{"formula": "SnS2-supported HfSSe layer (S-Hf-Se bottom to top) in AbC CbA registry", "case": "sites lettered from the bottom, anions in capitals, strained to a common lattice", "xc": "rev-vdW-DF2", "remark": "not checked against measurements; sensitive to the choice of valence shells", "relative energy ΔE (reference: AbC AcB stacking) [meV per unit cell]": 62.51, "distance from the top atomic plane of the lower layer to the bottom atomic plane of the upper layer [Å]": 3.569}
{"formula": "rupture of the silicon-silicon bond of SiH2-SiH2 by the aqueous HF2⁻ anion in the SiH2(SiH2)5 ring used to model amorphous silicon", "case": "3 further explicit waters, etchant at 1 mol/L, associative path", "xc": "ωB97M-V/SMD//B3LYP-D4", "remark": "this method missed its lab check", "Gibbs free energy of association of the separated reactants into the reactant complex at 25 °C [kJ mol⁻¹]": 28.3, "Gibbs activation energy ΔG‡ of TS1 measured from the separate reactants (2 H transfers with formation of the Si-F bond, 25 °C) [kJ mol⁻¹]": 70.1, "G_rel of the 1st intermediate (adduct, T = 25 °C, referenced to separated reactants) [kJ mol⁻¹]": 57.5, "Gibbs energy of the 2nd intermediate with respect to the infinitely separated reactants at 25 °C (bond ruptured, new group attached to the centre) [kJ mol⁻¹]": 85.2, "ΔG(TS3, 2 H transfers) vs. separated reactants at 25 °C [kJ mol⁻¹]": 101.8, "free energy of the product complex with respect to the isolated reactants at 25 °C [kJ mol⁻¹]": -61.3}
{"formula": "amorphous Ga-Zn oxide (Ga:Zn = 2:1)", "case": "Ga atom (with a share of the trapped electrons; neighbours O at 1.89, 1.91 and 1.97 Å; nearest metal Ga at 2.53 Å; 3.12 Å from the defect) at an O vacancy holding one H (charge -1; as H on metal; the missing O was bonded to 2 Ga and 1 Zn; nearest metals Ga at 1.8 Å, Ga at 1.9 Å, Ga at 3.1 Å, Ga at 3.1 Å and Zn at 3.3 Å)", "xc": "r2SCAN", "remark": "a learned potential made the glass; metals trap two of the electrons", "additional s electron count in the atom's sphere compared with its defect-free value": 0.09}
{"formula": "CuCl surface with (110) orientation", "case": "reaction Cu(NH3)2* + Cl* → Cu vacancy + CuCl(NH3)2(g) at a top Cu atom (originally bonded to 3 Cl), 1.60 nm² cell", "xc": "ωB97M-V//r2SCAN+rVV10", "remark": "not checked against measurements; a state is an ion pair, not a neutral adsorbed molecule; the whole slab distorted, so it may not be the real surface", "E_des of the etch product [eV]": 2.48}
{"formula": "InGaZnO4 (amorphous, bare surface)", "case": "N atom (bonded to 2 C and Zr, and to Zn of the surface) of intact adsorbed ZrCp(NMe2)3, coverage 0.86 per nm²", "xc": "r2SCAN ΔSCF on r2SCAN+rVV10 geometries", "remark": "not checked against measurements; one small patch, and a learned potential made the glass; at best metastable, as a reacted form is lower", "N 1s chemical shift relative to N bonded to 2 C and Zr in gaseous cyclopentadienyltris(dimethylamido)zirconium, averaged over 3 such atoms [eV]": 1.43, "initial-state part of the N 1s shift (relative to N bonded to 2 C and Zr in gaseous ZrCp(NMe2)3, a mean over 3 such atoms) [eV]": 2.50, "final-state (screening) part of the N 1s shift (relative to N bonded to 2 C and Zr in gaseous ZrCp(NMe2)3, a mean over 3 such atoms) [eV]": -1.07}
{"formula": "the gas-phase oxidative addition MoBr4 + CH3OH → MoH(CH3O)Br4", "xc": "ωB97M-V//ωB97X-D3(BJ)", "remark": "spin-contaminated", "Eckart-barrier tunneling enhancement factor at the highest saddle point of the singlet route at 100 °C": 1.9, "Eckart-barrier tunneling enhancement factor at the highest saddle point of the singlet route at 200 °C": 1.5, "Eckart-barrier tunneling enhancement factor at the highest saddle point of the singlet route at 300 °C": 1.3, "Eckart-barrier tunneling enhancement factor at the highest saddle point of the singlet route at 400 °C": 1.2}
{"formula": "bare β-Si3N4 (0001) surface", "case": "Si atom (in C8H21N2Si; bonded to H and 2 N, and to N of the surface) of reacted SiH2(NEt2)2 (split into C8H21N2Si (on N and Si) and H (on Si)), coverage 0.67 per nm²", "xc": "r2SCAN+rVV10", "remark": "the surface is metastable, as it has a lower form; other products may be lower", "bonded Si–H distance [Å]": 1.47, "min. Si-N bond distance [Å]": 1.72, "longest Si–N bond [Å]": 1.86, "adsorbate–substrate bond distance d(Si–N) [Å]": 1.71, "vertical position with respect to the top non-H surface atom prior to adsorption [Å]": 1.4}
{"formula": "amorphous Ga-Zn-O with Ga:Zn = 5:1", "case": "Ga atom (bonded to 4 O; 2.48 Å from the defect) at interstitial H (charge -1; as a hydroxyl; nearest metals Ga at 2.4 Å, Ga at 2.5 Å, Ga at 2.5 Å, Ga at 2.6 Å and Zn at 2.6 Å)", "xc": "r2SCAN", "remark": "such values missed their lab check; a learned potential made the glass; metals trap two of the electrons; includes a lasting rearrangement of the glass; the sign means little, as η is near 1", "⁷¹Ga QCC (C_Q) [MHz]": 13.0, "ηQ": 0.93}
{"formula": "amorphous In-Zn-O with In:Zn = 1:2", "case": "In atom (bonded to 6 O; 3.78 Å from the defect) at an O vacancy holding one H (charge -1; as H on metal; the missing O was bonded to 2 In and 2 Zn; nearest metals Zn at 1.9 Å, In at 2.1 Å, Zn at 2.4 Å, In at 2.5 Å and Zn at 2.9 Å)", "xc": "LAK on r2SCAN geometries", "remark": "such values missed their lab check, which had only other elements; a learned potential made the glass; it may ionize in a larger cell; metals trap two of the electrons, and in HSE06 such forms are almost never as stable as charge +1; includes a lasting rearrangement of the glass; the sign means little, as η is near 1", "¹¹⁵In nuclear quadrupole coupling constant (C_Q) [MHz]": 99}
{"formula": "bilayer of WSiGeN4 (N-Si-N-W-N-Ge-N from the bottom) on WSiGeN4 (N-Ge-N-W-N-Si-N from the bottom) midway between AbBcBbA BaAcAaB and AbBcBbA CbBaBbC stacking", "case": "sites lettered from the bottom, anions in capitals", "xc": "rev-vdW-DF2", "remark": "not checked against measurements", "energy relative to AbBcBbA BaAcAaB stacking [meV per unit cell]": 39.98, "distance from the top atomic plane of the lower layer to the bottom atomic plane of the upper layer [Å]": 3.097}
{"formula": "AlN", "case": "chromium incorporated on the aluminum sublattice, neutral, 3 unpaired electrons, averaged over directions", "xc": "r2SCAN + T-matrix and Boltzmann transport", "remark": "this method missed its lab check; leaves out scattering by the defect's spin or reorientation", "critical defect density nc for a 10% loss of lattice thermal conductivity (LTC) at 300 K [per cm³]": 3.7e+18, "critical defect density nc for a 50% loss of lattice thermal conductivity (LTC) at 300 K [per cm³]": 6.2e+19}
{"formula": "bare Ge(100), with buckled dimers (p(2×2))", "case": "Cl atom (in Cl5Si2; bonded to Si; Cl-Si 2.07 Å; one of 4 alike) of reacted Si2Cl6 (split into Cl5Si2 (on Ge) and Cl (on Ge)), coverage 0.78 per nm²", "xc": "r2SCAN on r2SCAN+rVV10 geometries", "remark": "other products may be lower", "Bader atomic charge q(Cl) in the electronic ground state [e]": -0.76, "final-state Bader charge of Cl, including the core-hole charge [e]": -0.04, "increase in the adsorbate's Bader electron population with the core hole (an overestimate of the charge transfer)": 0.31, "initial-state Cl 2p3/2 CLS range over like atoms (max − min) [eV]": 0.15}